r²SCAN molecular dynamics predicts that one impact of a neutral 4 eV Xe atom on bare Pt(111) slab (incident at 45° from the normal, on a line that passes 1.34 Å from Pt at the top and 1.03 Å from Pt at the top, slab at 0 K, at the moment of the greatest force on the projectile) (remark: one trajectory, not a mean) has a force on the projectile of 5.1 eV/Å, a distance from the projectile to the nearest Pt atom of 2.39 Å, a depth of the projectile (below the host's highest atom, negative above it) of -1.91 Å and a kinetic energy of the projectile of 1.75 eV.
r²SCAN molecular dynamics gives one impact of a neutral 66 eV Ar atom on (0001) graphite surface (incident along the normal, on a line that passes 0.70 Å from C at the top and 0.72 Å from C at the top, slab at 0 K, at the moment of the greatest force on the projectile) (remark: one trajectory, not a mean) a force on the projectile of 46.4 eV/Å, a distance from the projectile to the nearest C atom of 1.34 Å, a depth of the projectile (below the host's highest atom, negative above it) of -0.87 Å and a kinetic energy of the projectile of 31.87 eV.
r²SCAN molecular dynamics gives one impact of a neutral 25 eV Ar atom on initially bare Si(100), with buckled dimers (p(2×2)), after adding 10.2 Cl per nm² (incident along the normal, aimed at a point 0.1 Å from the highest Si atom, on a line that passes 1.85 Å from Cl 1.0 Å above the top and 0.10 Å from Si at the top, slab at 0 K, at the moment of the greatest force on the projectile) (remark: one trajectory, not a mean) a force on the projectile of 34.4 eV/Å, a distance from the projectile to the nearest Si atom of 1.59 Å, a depth of the projectile (below the host's highest atom, negative above it) of -1.42 Å and a kinetic energy of the projectile of 3.60 eV.